Simulation summary

At the rev-vdW-DF2//r²SCAN+rVV10 level, an inhibitor layer of (dimethylamino)trimethylsilane (bound by SiMe3(NMe2) → SiC4H12N* + CH3*) on pristine amorphous Al2O3 (supercell area of 1.11 nm²) (remark: r2SCAN+rVV10 missed its lab check on layers' densities and losses; one more molecule would fit; one patch of a glass that a learned potential made) shows a saturation coverage (until sites run out or further molecules gain over 0.6 eV less than the first) of 0.9 molecules per nm².
At the optB88-vdW//r²SCAN+rVV10 level, tetrakis(tert-butoxo)hafnium adsorbed on amorphous Si2N2O (1.7 NH2/nm², 3.4 OH/nm², 3.4 NH/nm²) (supercell area of 1.18 nm²) (remark: not checked against measurements; a lower, reacted state exists; crowded by its periodic images; one patch of a glass that a learned potential made; the slab has a lower form) shows a molecular adsorption energy (negative if bound) of -1.61 eV.
At the transition-state theory on optB88-vdW//r²SCAN+rVV10 level, the reaction [C2H5S]* + Mo(CO)6 → [C2H5S]Mo(CO)5* + CO at a full inhibitor layer of ethanethiol (bound by EtSH → C2H5S* + ½ H2; 5.0 per nm²) on clean TiN (100) facet (1.78 nm² surface unit cell, gas-phase pressure of 10 Pa) (remark: not checked against measurements; an unconfirmed saddle; its electronic state is in doubt; other bonds change too; with estimated vibrations) shows a Arrhenius activation energy of the reaction from the adsorbed state (250 °C) of 1.47 eV and a log10 of the rate constant of the reaction from the adsorbed state in s⁻¹ (250 °C) of -3.6.
According to rev-vdW-DF2//r²SCAN+rVV10, MoO2Cl2 adsorbed on NH2- and H-passivated Si(100)-(2×1) with one of each on every dimer and the NH2 groups lined up on a single side of the row (supercell area of 1.18 nm²) (remark: not checked against measurements) has a molecular adsorption energy (negative if bound) of -1.08 eV.